With harmonic transition-state theory on RPBE//rev-vdW-DF2, we obtain for the reaction Ru(C2H5)Cp(CO)2* + O* → Ru(C2H4)Cp(CO)2* + OH* on Ru(0001) (remark: a ligand is bound by another atom than usual; an adsorbate's ring lies on the surface, and has nearly left its metal) a log10 of the reverse rate coefficient in s⁻¹ per surface site at 300 °C, for unit coverages of the reacting species of -7.6.

Calculations on the reaction MoOF4* → MoOF3* + F* on Mo(110) precovered with 10.7 O per nm² (1.12 nm² cell) with harmonic transition-state theory on RPBE//rev-vdW-DF2 (remark: the layer rearranges into a higher form than its reference, and a lower one may exist; the layer has a lower arrangement that the search missed) yield a log10 of the reverse rate coefficient in s⁻¹ per surface site at 300 °C, for unit coverages of the reacting species of 6.1.

Calculations on Rh(CH3)(PF3)2* dissociation into Rh(PF3)2* and CH3* on Rh(100) with harmonic transition-state theory on RPBE//rev-vdW-DF2 (remark: a ligand is bound by another atom than usual; the barrier may be far too high, as the path may not begin at the reactant's lowest pose) yield a log10 of the reverse rate coefficient in s⁻¹ per surface site at 300 °C, for unit coverages of the reacting species of 11.5.

With harmonic transition-state theory on rev-vdW-DF2, we obtain for the reaction SiH3SiHSiH3* → SiH3SiH* + SiH3* on Ni/Si-terminated NiSi(010) (axes b < a < c) (remark: this method missed its lab check on barriers; a pose with a barely broken bond is lower; the surface itself rearranges) a log10 of the reverse rate coefficient in s⁻¹ per surface site at 300 °C, for unit coverages of the reacting species of 6.6.

With harmonic transition-state theory on rev-vdW-DF2, we obtain for the dissociation of adsorbed N2H4 into adsorbed NH2NH and H on Cl-precovered Ir(111) (7.8 Cl atoms per nm²) (simulation cell of 1.03 nm² in the surface plane) (remark: this method missed its lab check on clean surfaces' barriers; the barrier may be too high, as the path starts above the reactants' lowest state; the layer rearranges into a higher form than its reference, and a lower one may exist; the search may have missed a lower arrangement of the layer) a log10 of the reverse rate coefficient in s⁻¹ per surface site at 300 °C, for unit coverages of the reacting species of 6.2.